the aqueous half-reaction [Ru(C2H3N3)(H2O)5]³⁺ + e⁻ ⇌ [Ru(C2H3N3)(H2O)5]²⁺ (ligand, in any protonation state: 1,2,4-triazole) was studied in LC-ωPBE-D3(BJ)/SMD//B3LYP-D4 with no outer waters and a literature proton hydration energy (remark: the same calculation in ωB97M-V/SMD missed its lab check; the method's mean absolute error on like measurements is 0.44 V), where its standard electrode potential relative to the standard hydrogen electrode (SHE) equals 0.71 V. Within rev-vdW-DF2 with HSE06 band edges, a substitutional Sn impurity at the Mg site in MgO (atoms exchanged with reservoirs of the pure elements) (remark: an unsure finite-size correction; not checked against measurements) is found to have a defect formation energy E^f for a mid-gap Fermi level of 4.83 eV and a favored charge state for the Fermi level at the gap center of 2 e. The reaction Al-O + H2O → Al-OH + H-O of one molecule with one Al-O bond in amorphous MgAl2O4 network (attack on Al bonded to 4 O, cleaving one typical 1.78 Å bond to O that links 3 Al, at 112° and 117° to that bond) was studied in rev-vdW-DF2 on r2SCAN+rVV10 geometries (remark: barely checked against measurements; a learned potential made the glass; other bonds change too; probably about 0.2 eV too low, to judge by coupled cluster on molecules; the search is unsure in glasses with a metal; includes the molecule's move from another atom, where it may react more easily; the attacked bond doesn't fully break; a higher saddle may lie on the way), where its activation energy Ea from the lowest-energy pre-reaction state at the bond equals 1.21 eV. One impact of a neutral 6.8 eV Xe atom on bare Pt(111) (incident at 30° from the normal, on a line that passes 1.53 Å from Pt at the top and 1.72 Å from Pt at the top, slab at 0 K, depths below the host's highest atom, negative above it) was studied in r2SCAN molecular dynamics (remark: one trajectory, not a mean), where its kinetic energy of the substrate at t = 380.6 fs equals 1.98 eV.